With OFR2, we obtain for a neutral ruthenium-on-scandium antisite (Ru_Sc) in ScTaRuIr (#216) (32-atom cell, from the pure elements) an E_form of 1.6 eV.